A nearest-neighbor F_{O}–F_{O} pair in Hf1 O2 (Pca2_1, No. 29) (charge +1, spin 1/2, on the O site with 3 Hf at a mean 2.10 Å and the O site with 3 Hf at a mean 2.10 Å, about C1 symmetry, nucleus: Hf with 5 O at 2.05 to 2.31 Å and 2 F at 2.17 to 2.31 Å, with the most spin) was studied in r2SCAN on HSE06 geometries (remark: hardly checked against measurements for such a metal; this charge is never the stable one; the electron may be partly the host's own; the orbital term is left out, and may be large; the isotropic part lacks core polarization), where its isotropic hyperfine coupling constant of ¹⁷⁷Hf equals -20.2 MHz and its ¹⁷⁷Hf anisotropic hyperfine parameter b (A∥ = a + 2b) equals 6.10 MHz.